We ran RPBE on r2SCAN geometries on the Sb primary knock-on atom (PKA) in Sb₂Te₃ (tetradymite-type host, struck atom bonded to 6 Te, 140-atom supercell, 0 K, lattice from r2SCAN+rVV10, kick about 3° from [0001], 53° from a neighbour bond, straight-line path 2.2 Å from the Te atom 4.8 Å ahead, one MD trajectory after a 4.38 eV recoil) (remark: not checked against measurements) and found that its stored energy of the relaxed damage is 1.12 eV. When the F primary knock-on atom (PKA) in AlF₃ (α-AlF₃, CN = 2 (Al), 176 atoms, 0 K, knock-on ~3° from [101̄0], 49° from the closest bond, miss distance 0.3 Å to the F atom 5.0 Å in front, one MD run with 29.7 eV PKA energy) is calculated with DFT-r2SCAN (remark: not checked against measurements), the stored energy of the relaxed damage is 5.39 eV. When the B primary knock-on atom (PKA) in BN (h-BN structure, bonded to 3 N, 192-atom cell, 0 K, r2SCAN+rVV10 lattice parameters, PKA direction [0.82 0.18 -1 0.92] in four-index notation, 69° off-bond, 0.7 Å impact parameter on the B atom 4.3 Å ahead, individual trajectory, recoil energy 35.7 eV) is calculated with HSE06 on r2SCAN geometries (remark: not checked against measurements; run without spin, though a magnetic state lies lower), the stored energy of the relaxed damage is 16.90 eV. When the O primary knock-on atom (PKA) in GaInO₄Zn (layered, Ga/Zn-ordered structure, axes b < a < c, bonded to 3 In and 1 Zn, 182-atom cell at 0 K, kicked along [-0.12 -1 0.98], 48° from pointing at a bonded neighbour, on a line that passes 0.6 Å from the Ga atom 4.5 Å ahead, one trajectory after a recoil of 15.7 eV) is calculated with DFT-r2SCAN (remark: not checked against measurements), the stored energy of the relaxed damage is 6.02 eV. When the Al primary knock-on atom (PKA) in cubic AlSb [F4̄3m, no. 216] (E_PKA = 14.3 eV, single run, coordination 4 Sb, 144-atom box, 0 K, recoil angle ≈3° to [100] and 53° to a PKA-to-neighbor bond vector, impact parameter b = 2.0 Å for Sb 4.7 Å ahead) is calculated with HSE06 on r2SCAN geometries (remark: not checked against measurements; run without spin, though a magnetic state lies lower), the stored energy of the relaxed damage is 5.30 eV. When the Si primary knock-on atom (PKA) in N₂OSi₂ (sinoite-type, c < b < a setting, N_3O_1 site, 200-atom supercell, 0 K, PKA directed ~3° from a back-bond direction pointing away from that neighbour, 68° from a nearest-neighbour bond direction, 81° to the c axis, impact parameter 1.6 Å to the N atom 0.7 Å ahead, one run with a 42.8 eV PKA) is calculated with DFT-r2SCAN (remark: not checked against measurements), the stored energy of the relaxed damage is 20.83 eV. We ran DFT-r2SCAN on the Se primary knock-on atom (PKA) in Se₂W (2H polytype, coordinated by 3 W, 150-atom supercell, T = 0 K, r2SCAN+rVV10 lattice parameters, recoil direction about 3° from [0001̄] and 128° from the direction to a bonded neighbor, impact parameter 0.2 Å with the W atom 4.9 Å ahead, single trajectory at a recoil energy of 46.9 eV) (remark: not checked against measurements; run without spin, though a magnetic state lies lower) and found that its stored energy of the relaxed damage is 8.13 eV. We ran RPBE on r2SCAN geometries on the Hf primary knock-on atom (PKA) in HfO₂ (monoclinic baddeleyite, a < b < c, β = 99°, bonded to 7 O, 192-atom supercell at 0 K, recoil along [-0.66 0.46 -1], 10° from pointing at a bonded neighbour, impact parameter 0.4 Å to the O atom 2.2 Å ahead, single trajectory at 61.6 eV recoil energy) (remark: not checked against measurements) and found that its stored energy of the relaxed damage is 12.86 eV.